amorphous InGaZnO4 with a surface OH density of 6.9 nm⁻², band of the Ga-O stretch of O bonded to Ga and Si (one mode per cell) at the reacting site after the step O-SiH2(NEt2)* + H2O → O-SiH2(OH)* + HNEt2 (earlier: SiH2(NEt2)2 binds at O-H and loses NEt2 as HNEt2), 1.2 nm² supercell; r2SCAN+rVV10 (remark: one small patch, and a learned potential made the glass; the product may have lower forms); mean length of the stretching bonds 1.797 Å; Cartesian force constant between the bond's two atoms (along the bond) 17.3 eV/Å²; share of the named motion in the band 60 %